Within rMS-RPBEl, a neutral Si vacancy defect in ThCr2Si2-type LaCo2Si2 (25-atom cell, from the pure elements) (remark: doubtful: it includes the strain energy of another functional's geometry) is found to have an E_f of 3.5 eV. The (010) surface plane of La2Ni2Ga in C2/c, no. 15 (5.5 Å film) was studied in EV93, where its E_vac − EF equals 2.3 eV. Within PBEsol+DMFT, MgZrPdIn in F-43m, no. 216 is found to have a maximum long-time d-shell magnetic moment in the paramagnetic phase of 0.006 μB, a largest instantaneous d-electron local moment of 0.713 μB and a ratio of the quasiparticle effective mass to the band mass of 1.007. Within PBEsol, a neutral Pd vacancy defect (12-fold site) in Pd5HgP in P4/mmm, no. 123 (28-atom cell) is found to have an electronic density of states near the Fermi level (within about 0.4 eV) of 0.413 states/eV per atom. The (010) surface plane of ordered Mg0.5Zn0.5S in Pmc21, no. 26 (20.3 Å film) was studied in PBEsol+D3, where its ionisation energy equals 6.1 eV. Within PBEsol, the (11-20) surface of LiReO3 in R3c (7.6 Å film) is found to have an electronic density of states near the Fermi level (within about 0.2 eV) of 0.353 states/eV per atom. A Ti atom occupying a Zr lattice site in Hf3Zr3In in P63/m, no. 176 (1 in 12) was studied in HSE06, where its electronic density of states near the Fermi level (within about 0.4 eV) equals 0.697 states/eV per atom. Within r2SCAN+SOC, a neutral In-on-Si antisite (site 2 of 3) in La2Pd3InSi4 in P-4m2 (30-atom cell, from the pure elements) (remark: doubtful: it includes the strain energy of another functional's geometry) is found to have an E_f of 0.6 eV. Within HSE06, the (110) surface plane of PbSn2S2Se in Cmc21, no. 36 (17.0 Å film) is found to have a mean NN distance of 2.660 angstrom, an extent of the slab's atomic coordinates along the surface normal of 15.56 angstrom and a closest atom–atom distance of 2.563 angstrom. Within PBEsol, Pb2CdSTe2 in P-3m1, no. 164 is found to have a theoretical minimum direct band gap of 0.634 eV. Within HSE06, Lu4Te3SO3 in C2, no. 5 (remark: doubtful: the k-mesh, or the interpolation on it, may be too coarse) is found to have an onset of the high-absorption region (α ≥ 10/μm) of 1.322 eV, a reflectivity R(λ = 589 nm) of 24.73 %, a refractive index at 589 nm of 1.502 and an extinction coefficient κ (λ = 589 nm) of 1.312. Within r2SCAN, Co2PdNi in P3m1, no. 156 is found to have a unit-cell edge length a of 2.580 angstrom and a unit-cell edge length c of 16.55 angstrom. C8N4H24BrCl in P21, no. 4 was studied in r2SCAN, where its average bond length from Br to its 3 closest atoms equals 2.382 angstrom and its average bond length from Cl to its 3 closest atoms equals 2.273 angstrom. Within r2SCAN, the (010) surface plane of Bi2SSe2 in Pnma, no. 62 (6.1 Å film) is found to have an ionisation energy of 5.2 eV. BaPdSiGe2 in I4mm, no. 107 was studied in HSE06, where its electronic density of states near the Fermi level (within about 0.4 eV) equals 0.297 states/eV per atom. A neutral Si vacancy defect (site 3 of 3) in NbWSi3C5 in P3m1, no. 156 (40-atom cell) was studied in r2SCAN+SOC, where its electronic density of states near the Fermi level (within about 0.4 eV) equals 0.309 states/eV per atom.